At the PET-MAD-S 1.6 (machine-learned potential) level, B substituting for Si (4-fold site) in Si2CGe (space group P3m1) (1 in 18) shows an energy of substitution of -0.7 eV. At the LDA level, a zinc-on-mercury substitution in ordered Mg0.5Hg0.5In2S4 (space group #216) (1 in 4) (remark: doubtful: it includes the strain energy of another functional's geometry) shows an energy of substitution of -0.7 eV. At the PBE+D3(BJ) level, a magnesium-on-aluminum substitution (site 2 of 2) in ordered In0.5Ga0.5AlO3 (space group #146) (1 in 8) (remark: doubtful: it includes the strain energy of another functional's geometry) shows an energy of substitution of 3.2 eV. According to PET-OMat-S+D3(BJ) (machine-learned potential), a beryllium-on-gallium substitution in cubic gallium arsenide (1 in 27) has an energy of substitution of 0.3 eV.